Calculated properties

Crystal & System & Method & Isotropic ¹¹B hyperfine coupling a [MHz] & Axial ¹¹B hyperfine coupling b (A∥ = a + 2b) [MHz] & Quadrupole coupling eQVzz/h of ¹¹B [MHz] & Net spin on the atom (in its Voronoi cell) [electrons] \\
\hline
hexagonal BN & defect pair of a N antisite on the B site and a B vacancy (N_B–V_B), at the measured lattice, charge +1, spin 1, about C2v symmetry, nucleus: B with 3 N at 1.43 to 1.46 Å, 2.37 Å from the atom with the most spin, mean of 2 alike & DD-PBE0 on HSE06 geometries & -0.65 & 1.06 & 3.46 & 0.040 \\